According to DFT (PBEsol), Mo(Rh) Σ3 (111)/[1-10] symmetric tilt grain boundary, bcc Mo host with Rh at the boundary (one solute atom per 0.69 nm²) (remark: the same calculation in r2SCAN missed its lab check) has a min E_seg vs. substitutional solute in bulk Mo (E_seg < 0: segregation favored) of -1.30 eV.